Calculated properties

Calculations on monoclinic Ti2Mn2CoS8 (space group C2/m, no. 12) with DFT (r2SCAN) yield a maximum ρλ over the transport axes of 83.5 ×10⁻¹⁶ Ω m² and a spin polarization P of the electric current of 100 %.
Calculations on K2Cd2(SO4)3 (space group P212121) with DFT (r2SCAN) yield an O 2p electron count per atom (filled states) of 5.0 and an occupied O 2p band center relative to the valence band maximum of -2.68 eV.
Calculations on BaSrMg (space group I4mm) with DFT (r2SCAN) yield an average net Bader charge per Ba atom of 0.75 e, an average net Bader charge per Sr atom of 0.74 e and an average net Bader charge per Mg atom of -1.49 e.
Calculations on monoclinic MnLiF4 (space group P21/c, no. 14) with r²SCAN+U yield a compression modulus of 64 GPa.
Calculations on tetragonal GaCrRh2 (space group I4/mmm, no. 139) with DFT (r2SCAN) yield a real dielectric function ε1(633 nm) of 0.43 and an ε2 at 633 nm of 36.
Calculations on tetragonal Cu2LaSi2 (space group I4/mmm, no. 139) with DFT (r2SCAN) yield a Si 3p electron count per atom (filled states) of 3.2 and an EF-referenced center of mass of the occupied Si 3p partial DOS of -3.22 eV.
Calculations on orthorhombic KSbF4 (space group Pmmn, no. 59) with DFT (r2SCAN) yield an elastic modulus c11 of 42.2 GPa, an elastic modulus c12 of 16.4 GPa, an elastic modulus c13 of 15.4 GPa, an elastic modulus c22 of 34.8 GPa, an elastic modulus c23 of 6.4 GPa and an elastic modulus c33 of 35.5 GPa.
With DFT (r2SCAN), we obtain for CrFeNi (space group I4mm) a real dielectric function ε1(633 nm) of -0.63 and an ε2 at 633 nm of 31.
Calculations on monoclinic Sr2NCl3 (space group C2/m, no. 12) with r²SCAN with spin–orbit coupling yield a r2SCAN band gap with spin-orbit coupling of 0.94 eV.
Calculations on tetragonal Ir2VTaCa (space group I-4m2, no. 119) with DFT (r2SCAN) yield a Ca 3d PDOS at EF (states/eV/Ca atom) of 0.39, a Ta 5d PDOS at EF (states/eV/Ta atom) of 0.61, a V 3d PDOS at EF (states/eV/V atom) of 1.24 and an Ir 5d PDOS at EF (states/eV/Ir atom) of 0.21.
Calculations on monoclinic C6H4Cl2CuN2 (space group P21/c, no. 14) with hybrid DFT (HSE06) yield a computed band-gap energy of 3.10 eV.
With DFT (r2SCAN), we obtain for rhombohedral IrFe6Ge (space group R-3m, no. 166) a NN Fe–Fe separation of 2.50 Å, a NN Fe–Ge separation of 2.53 Å and a NN Fe–Ir separation of 2.53 Å.